NaInSnO4 (space group I-4); DFT (r2SCAN); theoretical VBM–CBM gap: 2.4 eV
cubic Laves phase Ni$_2$Zr; DFT-PBEsol; polycrystalline Poisson's ratio ν (Hill average): 0.307; longitudinal wave speed c$_L$ in a polycrystal: 5.840 km s⁻¹; polycrystalline shear wave velocity: 3.084 km s⁻¹; Debye temperature Θ$_D$ from the average sound velocity: 430.8 K